DFT results

We ran PBEsol on Si: the Si(001) surface with 2 Br and 2 Si added, structure b1faf4 and found that its energy from the start is -1.90 eV.